## gallium monophosphide, missing P atom (VP), net spin moment: 1 μB for charge -2, 0 μB for charge -3
r2SCAN results
remark: one charge is never the lowest (negative U); the same atoms are lower as another defect; such values missed their lab check
relaxation energy (charge -2, from the geometry of charge -3): 0.40 eV
Huang Rhys factor (charge -2, from the geometry of charge -3): 34
effective phonon energy (charge -2, along the -2/-3 configuration coordinate): 11 meV
relaxation energy (charge -3, from the geometry of charge -2): 0.38 eV
Huang Rhys factor (charge -3, from the geometry of charge -2): 26
effective phonon energy (charge -3, along the -2/-3 configuration coordinate): 14 meV

## corundum (aluminum(III) oxide), Pt dopant on an Al site (PtAl), net spin moment: 1 μB for charge 0, 2 μB for charge -1
HSE06 results
remark: such values missed their lab check
relaxation energy (charge 0, from the geometry of charge -1): 1.63 eV
Huang Rhys factor (charge 0, from the geometry of charge -1): 29
effective phonon energy (charge 0, along the 0/-1 configuration coordinate): 49 meV
relaxation energy (charge -1, from the geometry of charge 0): 1.73 eV
Huang Rhys factor (charge -1, from the geometry of charge 0): 33
effective phonon energy (charge -1, along the 0/-1 configuration coordinate): 45 meV

## cuprite (red copper oxide), interstitial H (Hᵢ), net spin moment: 1 μB for charge 0, 0 μB for charge -1, metastable defect configuration for charge -1
HISS results
remark: such values missed their lab check
relaxation energy (charge 0, from the geometry of charge -1): 0.22 eV
Huang Rhys factor (charge 0, from the geometry of charge -1): 9.8
effective phonon energy (charge 0, along the 0/-1 configuration coordinate): 20 meV
relaxation energy (charge -1, from the geometry of charge 0): 0.20 eV
Huang Rhys factor (charge -1, from the geometry of charge 0): 9.7
effective phonon energy (charge -1, along the 0/-1 configuration coordinate): 18 meV

## elemental silicon, Fe–B defect pair (Feᵢ–B_Si), net spin moment: 4 μB for charge +1, 3 μB for charge 0
DD-r2SCAN results
remark: such values missed their lab check
relaxation energy (charge +1, from the geometry of charge 0): 0.09 eV
Huang Rhys factor (charge +1, from the geometry of charge 0): 3.8
effective phonon energy (charge +1, along the +1/0 configuration coordinate): 23 meV
relaxation energy (charge 0, from the geometry of charge +1): 0.10 eV
Huang Rhys factor (charge 0, from the geometry of charge +1): 4.0
effective phonon energy (charge 0, along the +1/0 configuration coordinate): 24 meV